Calculated properties

amorphous-phase InGaZnO4, O atom (bonded to 2 In and 1 Ga; 3.13 Å from the defect) at an O vacancy holding one H (charge -1; as H on metal; the missing O was bonded to 2 In and 1 Zn; nearest metals In at 1.9 Å, Zn at 2.2 Å, In at 2.2 Å, Ga at 3.3 Å and Ga at 3.6 Å) by HSE06 on r2SCAN geometries (remark: such values missed their lab check; a learned potential made the glass; it may ionize in a larger cell; metals trap two of the electrons, and in HSE06 such forms are almost never as stable as charge +1; includes a lasting rearrangement of the glass) → ¹⁷O QCC (C_Q) 4.35 MHz
diffusion of the interstitial H along the Σ3 (112)[1-10] symmetric tilt grain boundary in CsCl-type NiAl by RPBE (remark: not checked against measurements) → energy barrier to migration along [1-10] 0.69 eV, energy barrier to migration along [11-1] 0.71 eV, excess migration barrier over bulk for the easiest direction 0.20 eV, migration barrier in the easiest direction minus the bulk's, plus the segregation energy -0.13 eV
vapor-phase conversion of TiF4 and SiH2I2 into TiF3I and SiH2FI by exchange of ligands by PBE0-D3(BJ)//ωB97X-D3(BJ) (remark: not checked against measurements) → H(products) − H(reactants) at 298 K -6.8 kJ/mol
the reaction Mo(HF)(NH)F3* → Mo(NH)F3* + HF* on Mo/N-terminated β-Mo2N(001) by RPBE//rev-vdW-DF2 → activation energy (Ea) relative to the adsorbed reactant state 0.01 eV
tetragonal P42/nmc HfO2 with In substituting 12.5% of the cation sites and charge-compensating vacancies on 3.12% of the O sites, stress-free, one quasi-random Hf28In4O62 cell by r2SCAN+rVV10 (remark: the tetragonal cell is distorted, and is tetragonal only on average) → ρ 10.125 g/cm³
amorphous In-Ga-Zn-O (In:Ga:Zn = 1:3:2), Zn atom (bonded to 4 O; 3.44 Å from the defect) at interstitial H (charge -1; as H on metal; nearest metals Ga at 1.5 Å, Zn at 2.5 Å, In at 2.5 Å, Ga at 3.0 Å and Zn at 3.4 Å) by LAK on r2SCAN geometries (remark: such values missed their lab check; a learned potential made the glass; usually not the lowest form at this charge) → C_Q(⁶⁷Zn) 22.8 MHz
clean (0001) facet of Ru, reaction triazole → C2H2N3* + H* (by N-H scission; triazole = 1,2,4-triazole), 1.01 nm² cell by optB88-vdW//r2SCAN+rVV10 (remark: not checked against measurements) → energy of the adsorbed products relative to the separated reactants -2.15 eV
amorphous In-Ga-Zn-O (In:Ga:Zn = 1:2:1), O atom (bonded to 1 In and 2 Ga; 3.80 Å from the defect) at an O vacancy holding two H (charge +2; as one H on metal and a hydroxyl; the missing O was bonded to 1 Ga and 3 Zn; nearest metals Zn at 1.8 Å, Zn at 1.9 Å, Zn at 2.1 Å, Ga at 2.4 Å and In at 3.4 Å) by r2SCAN (remark: not checked against measurements; a learned potential made the glass; without the cell's charged background, about 0.2 eV higher per unit of positive charge; with the core hole its sign may differ) → initial-state O 1s core-level shift (CLS) from the mean O binding energy in the defect-free film -0.10 eV, O 1s binding energy shift in the initial-state approximation, relative to the same atom without the defect 0.38 eV
the aqueous conversion of [Ga(C2H4NO2)(H2O)4]²⁺ (octahedral, singlet, ligand bound by 1 amine N and 1 carboxyl O) to [Ga(C2H5NO2)(OH)(H2O)3]²⁺ (octahedral, singlet, ligand bound by 1 amine N and 1 carboxyl O, protonated at carboxyl O), balanced by liquid water; ligand, in any protonation state: glycinate by ωB97M-V/SMD//B3LYP-D4 with no outer waters (remark: not checked against measurements) → standard Gibbs energy change (ΔG°, 25 °C) 20.6 kJ/mol
2H-WS2 (P63/mmc) with As on 6.25% of the S sites (2.3×10²¹ cm⁻³), bulk layered crystal, periodic array of neutral dopants, at the undoped r2SCAN+rVV10 lattice, site symmetry 3m by r2SCAN+rVV10 (remark: not checked against measurements) → ⟨dNN⟩ around As 2.535 Å, As displacement from the substitutional site 0.19 Å, avg. NN bond length of the replaced host atom (undoped) 2.409 Å
the reaction SiH(CH3)2* → Si(CH3)2* + H* on W(110) by r2SCAN+rVV10//rev-vdW-DF2 (remark: not checked against measurements) → surface reaction energy ΔE, each adsorbate in its own cell -0.25 eV
wurtzite aluminium nitride (P63mc, No. 186), N vacancy, charge 0, spin 1/2, about Cs symmetry, nucleus: N with 4 Al at 1.88 to 1.89 Å, 1.88 Å from the atom with the most spin by DD-PBE0 on HSE06 geometries → ¹⁴N isotropic hyperfine coupling constant 25.2 MHz, ¹⁴N anisotropic hyperfine constant b (A∥ = a + 2b) 2.68 MHz, ¹⁴N nuclear quadrupole coupling constant -0.10 MHz, Voronoi spin population of the atom 0.059 electrons
surface reaction MoH(CO)2_ads → MoH(CO)_ads + CO_ads over Mo(110) by r2SCAN+rVV10//rev-vdW-DF2 (remark: the same calculation in rev-vdW-DF2 missed its lab check) → activation energy (Ea) relative to the adsorbed reactant state 0.52 eV
MoSi2 (moly disilicide) (I4/mmm, No. 139), freestanding 2.96 nm thick membrane with (101) surface orientation, made, 30 atomic layers, both faces Si-terminated and cut 0.99 Å above the next Mo layer by PBEsol on rescaled r2SCAN geometries (remark: not checked against measurements) → energy per atom relative to the bulk crystal at 0 K 0.141 eV/atom, excess energy per unit nominal surface area at 0 K 2.51 J m⁻²
tetragonal (P42/nmc) ZrO2 with La on 6.25% of the cation sites, Y on 6.25% of the cation sites and compensating vacancies on 3.12% of the O sites, stress-free, one quasi-random Zr28La2Y2O62 cell by r2SCAN+rVV10 (remark: this method missed its lab check; the polar phase is strongly distorted) → relative energy (polar Pca2_1 phase = 0) -32.1 meV per formula unit
a-Al2O3 slab with 7.2 surface OH per nm², 1,2-ethanedithiol adsorbed, 1.11 nm² cell by transition-state theory on optB88-vdW//r2SCAN+rVV10 (remark: not checked against measurements; one patch of a glass that a learned potential made; the slab has a lower form) → Arrhenius activation energy for molecular desorption (250 °C) 1.00 eV, common logarithm of k_des in s⁻¹ for the molecularly adsorbed species leaving intact at 150 °C 6.1, common logarithm of k_des in s⁻¹ for the molecularly adsorbed species leaving intact at 250 °C 8.4, common logarithm of k_des in s⁻¹ for the molecularly adsorbed species leaving intact at 350 °C 9.9, common logarithm of k_des in s⁻¹ for the molecularly adsorbed species leaving intact at 450 °C 11.0